Computed values

[DFT (PBEsol)] CrFe2GaC (space group P4/mmm): computed energy gap = 0.00 eV